Computed values

TlSr2AsTe4 in Cm, no. 8 | r2SCAN+rVV10 | static k value 22.8
MgPdF6 in R-3, temperature: 300 | Boltzmann equation in PET-MAD, on a structure that the potential relaxed and DFT didn't | relative coherence contribution to the lattice thermal conductivity at 300 K (BTE, machine-learned potential) 3 % | 4-phonon scattering normalised by total scattering for heat-transporting modes at 300 K (phonon Boltzmann equation, MLFF) 8 % | phonon mean-free-path at a normalised accumulated thermal conductivity of 0.5 at 300 K (Peierls–Boltzmann equation, ML interatomic potential) 36.8 nm
Li2CN2 (lithium carbodiimide) in P6_3/mmc, no. 194 | DFT (r2SCAN) | formation energy per atom -0.75 eV per atom
Y2SiCl2 in R-3m, no. 166, temperature: 600, doping: 20 | DFT (r2SCAN) | n-type Fermi surface complexity factor Nv*K* at 10²⁰ cm⁻³ and 600 K 8.3 | n-type PF_best/PF_worst at 600 K and the optimal doping for the best axis 303.0 | complexity factor (p-type, 10²⁰ carriers/cm³, 600 K) 2.3 | peak σS² along the most favourable axis relative to σS² along the least favourable axis at equal p-type doping (600 K) 556.1
intermetallic Na2InSn in Pmmm, no. 47 | r2SCAN+rVV10 | density 4.58 g/cm³ | energy relative to competing phases 77 meV atom⁻¹ | atomisation energy per atom 2.28 eV per atom | electronic density of states at the Fermi level N(EF) 0.38 per eV per atom
Hg2WO4 (mercury(I) tungstate) in C2/c, no. 15 | r2SCAN+rVV10 | calculated bandgap 2.25 eV
Sc3Pd2Bi3 in P3m1 | r2SCAN+rVV10 | density 8.54 g/cm³ | energy relative to competing phases 35 meV atom⁻¹ | atomisation energy per atom 4.51 eV per atom | electronic density of states at the Fermi level N(EF) 0.14 per eV per atom
intermetallic SrMg2Ir2 in I4/mmm, no. 139, wavelength: 633, thickness: 10 | DFT (r2SCAN) | CIE b* -1 | C* value in CIELAB colour space 1 | solar absorption efficiency of a flat surface 46 % | luminous transmittance in daylight (10 nm film) 18 % | hyperbolic bandwidth 0.00 eV | absolute reflectance anisotropy between polarizations at 633 nm 1 points
Rb2Be2O3 (rubidium beryllium oxide) in C2/c, no. 15 | hybrid DFT (HSE06) | calculated bandgap 4.62 eV
chalcopyrite copper indium disulfide in I-42d, no. 122 | r2SCAN, of the electrons alone, at long wavelengths | refractive index (RI) 3.035 | birefringence 0.045; vs measured: refractive index = 2.6 (chalcopyrite), size of the birefringence = 0.0082 (ne < no)
monoclinic ScOF in P21/c | r2SCAN, of the electrons alone, at long wavelengths | refractive index (RI) 1.873 | birefringence 0.181
BaTl3Ge (barium thallium germanide) in I4mm, no. 107, wavelength: 532, thickness: 10 | PBEsol, for the best-conducting or the mean polarisation | lowest plasmon resonance energy (max-conductivity or avg. polarization) 9.56 eV
SrMgBiH in P-3m1 | DFT (r2SCAN) | average volume per atom 25.6 A^3/atom
intermetallic Ca3Pt in Cmcm, no. 63, wavelength: 633, thickness: 10 | r2SCAN, for the best-conducting or the mean polarisation | lowest plasmon resonance energy (max-conductivity or avg. polarization) 9.91 eV
LuNiIrB (lutetium nickel iridium boride) in P3_212, no. 153 | DFT (r2SCAN) | average volume per atom 14.0 A^3/atom
Ti3InH3 (titanium indium hydride) in Pm-3n, no. 223 | DFT (r2SCAN) | total magnetic moment per atom 0.24 μB/atom
LiAgTe (lithium silver telluride) in Pnma, no. 62 | r2SCAN+rVV10 | average volume per atom 22.2 A^3/atom
GeSeS in Cc, no. 9 | hybrid DFT (HSE06) | calculated bandgap 3.14 eV
MgGaGe (magnesium gallium germanide) in P-62m, no. 189 | DFT (r2SCAN) | total magnetic moment per atom 0.00 μB/atom
ZrFeCo in Imma | DFT (r2SCAN) | formation energy per atom -0.21 eV per atom
Th2Zr3B10 (thorium zirconium boride) in P6/mmm, no. 191 | DFT (r2SCAN) | average volume per atom 11.5 A^3/atom
Li2MgBr4 (lithium magnesium bromide) in I-42m, no. 121 | DFT (r2SCAN) | ion-clamped dielectric constant 2.74
ZrPtP (zirconium platinum phosphide) in P6_3/mmc, no. 194 | DFT-PBEsol | formation energy per atom -1.14 eV per atom
KInS2 (potassium indium sulfide) in R-3m, no. 166 | DFT (r2SCAN) | ion-clamped dielectric constant 5.02 | lowest zone-centre optical mode frequency 98 1/cm | ω_max(Γ) with LO–TO splitting 307 1/cm | wavenumber of the lowest infrared-active vibration 98 1/cm | Δn(0) 1.03